Task: estimate the MACE-MPA-0 (machine-learned potential) result for GaAlInB2N5 in Cm (remark: doubtful: the cell and its end members may not have kept one structure).
Answer: formation energy referenced to the Cm phases of GaAl2B2N5 and GaIn2B2N5 23.29 meV/atom